aqueous [In(C3H4N2)2(OH)(H2O)3]²⁺, octahedral, singlet, ligand bound by 2 ring N, protonated at ring N ×2; ligand, in any protonation state: pyrazole / ωB97M-V/SMD//B3LYP-D4 with no outer waters / IAO charge on In: 1.57 e / mean intrinsic atomic orbital charge per pyrazole ligand: 0.26 e / mean IAO partial charge on the H₂O ligands: 0.17 e / partial charge on the hydroxide ligand from intrinsic atomic orbital analysis: -0.61 e / most positive IAO partial charge among the hydrogen atoms: 0.441 e